Simulation summary

With DFT (r2SCAN), we obtain for Ti₆TeS (space group No. 38) (Amm2 ordering, 67% unlike pairs) a ΔE relative to the Amm2 ordered structure (0% unlike pairs) of 6.651 meV per atom.